Calculated properties

Formula, Space group, Method, Remark, Formation energy [eV per atom], measured
Ge3Si7, No. 160, MS-B86bl, -, 0.02, -
InGa3AsP3, No. 160, PET-OMAD-S (machine-learned potential), -, -0.31, -
GeSi4C5, Imm2, DFT (PBEsol), -, -0.14, -
GeO (germanium monoxide), No. 29, DFT-LDA, -, -1.40, GeO (phase not stated): formation enthalpy -261.9 kJ/mol (298 K)
LaBiO2Te, No. 107, DFT (PBEsol), -, -1.98, -
ReMo2Se2Te4, No. 187, r2SCAN meta-GGA, doubtful: it includes the strain energy of another functional's geometry, -0.24, -
Cd3Pt4Li intermetallic, No. 139, BEEF-vdW, -, -0.37, -
VMo intermetallic, No. 221, DFT-LDA, -, -0.14, -
Co3IrGe4, Pm, HSE06 hybrid DFT, -, -0.09, -
zinc aluminate spinel, No. 227, SevenNet-0 (machine-learned potential), -, -2.66, formation enthalpy -2071 kJ/mol (298 K)
PbSn3Se3S, No. 38, r2SCAN meta-GGA, -, -0.48, -
K5RbAu4BrCl, No. 44, r2SCAN meta-GGA, -, -0.90, -
Nb4N3, R-3m, DFT (PBEsol), -, -1.05, -
barium strontium hafnium selenide (Ba3SrHf2Se8), No. 5, TPSS, doubtful: it includes the strain energy of another functional's geometry, -1.78, -
K6B2SbAsP2, No. 1, PBEsol+D3(BJ), doubtful: it includes the strain energy of another functional's geometry, -0.29, -
HfZn3 intermetallic, No. 221, SOGGA, -, -0.20, -
CdP2 (cadmium diphosphide), No. 98, TPSS, doubtful: it includes the strain energy of another functional's geometry, -0.10, -
ScAgSeTe, No. 166, DFT (PBEsol), -, -0.88, -
scandium cadmium oxide (Sc2CdO4), No. 160, SCAN, doubtful: it includes the strain energy of another functional's geometry, -3.04, -
Rh7Pt, Fm-3m, LDA+SOC, doubtful: it includes the strain energy of another functional's geometry, 0.01, -
indium aluminum phosphide (In7AlP8), No. 160, r2SCAN meta-GGA, -, -0.41, -
HgZn7S8, P3m1, DFT (PBEsol), -, -0.74, -
Ru5Ni intermetallic, No. 187, MACE-MPA-0 (machine-learned potential), -, 0.06, -
manganese osmium silicide (Mn2OsSi), No. 216, DFT (PBEsol), not the ground state, -0.33, -
BaLu2As2, I4/mmm, r2SCAN meta-GGA, -, -1.14, -
TiWSSe3, No. 156, RPA@r2SCAN, -, -0.82, -
Mg3GeSe4, No. 121, DFT-LDA, doubtful: it includes the strain energy of another functional's geometry, -0.87, -
zinc indium gallium oxide (Zn3InGaO6), No. 160, optB88-vdW, doubtful: it includes the strain energy of another functional's geometry, -1.79, -
vanadium molybdenum carbide (VMoC2), No. 160, mBEEF, -, -0.26, -
magnesium cadmium selenide (Mg2CdSe3), No. 36, WC, -, -1.03, -
scandium yttrium aluminum nitride (Sc2YAlN4), No. 99, r2SCAN meta-GGA, -, -1.74, -
magnesium mercury beryllium telluride (MgHg2BeTe4), No. 115, HSE06 hybrid DFT, -, -0.47, -